Simulation summary

Within LDA, NbRu2IrO8 (Cmm2) (+2% uniaxial strain along [001], other dimensions held) is found to have a computed electronic band gap of 0.00 eV.